CrCS (Pmn21), (001) plane strained biaxially by +0.8%
functional: DFT (PBEsol)
near-Fermi-level density of states (DOS, window half-width ≈ 0.2 eV): 0.651 states/eV per atom
strain energy per atom: 1.201 meV/atom
avg. in-plane stress (+ = tension): 2.075 GPa

Pb3Ge2Si (P3m1), pressure: 1.5 GPa
functional: PBE+D3(BJ)
near-Fermi-level density of states (DOS, window half-width ≈ 0.2 eV): 0.138 states/eV per atom

ZrGeSiO6 (P2)
functional: DFT (PBE)
theoretical density: 2.840 g/cm3
mean NN distance: 1.717 Å
cell parameter a: 5.378 Å
b lattice parameter: 6.178 Å
c: 5.696 Å
interaxial angle β in the conventional cell: 117.2 deg

hcp gold, under biaxial strain of +1.6% in the (11-20) plane, other dimensions fixed
functional: DFT-LDA
average band velocity magnitude at EF: 12.44 10⁵ m/s

AlGaP2 (P3m1)
functional: DFT (PBE)
minimum optical phonon frequency ω_min at the Γ point (imaginary modes negative): 66.84 cm^-1
average ε∞: 9.267
directionally averaged long-wavelength refractive index: 3.044

elemental silicon-I
functional: r2SCAN meta-GGA
calculated E_gap: 0.77 eV
expt.: band gap 1.12 eV (diamond structure)

HfSi5N8 (Pm)
functional: DFT (PBE)
E_f: -1.01 eV per atom

rhenium tetraboride (Immm), (010) plane strained biaxially by +0.75%
functional: DFT (PBE)
near-Fermi-level density of states (DOS, window half-width ≈ 0.2 eV): 0.213 states/eV per atom
strain energy per atom: 1.898 meV/atom
avg. in-plane stress (+ = tension): 5.233 GPa